Computed values

CH adsorbed on O-precovered Mo(110) with 10.7 O atoms per nm², 1.12 nm² cell
functional: rev-vdW-DF2
remark: this method missed its lab check on clean surfaces; the layer has a lower arrangement that the search missed
formation energy (against CH4(g) and H2(g)): 0.60 eV
change in adsorption energy from the clean surface (positive if weaker): 0.42 eV